Calculated properties

Crystal, Symmetry, Functional, Poisson's ratio (Hill), Polycrystalline longitudinal elastic wave velocity vl [km/s], Transverse sound velocity vt of the polycrystalline aggregate [km/s], Debye temperature (elastic) [K]
RhAl3, Pm-3n, DFT (PBEsol), 0.234, 7.164, 4.222, 571.9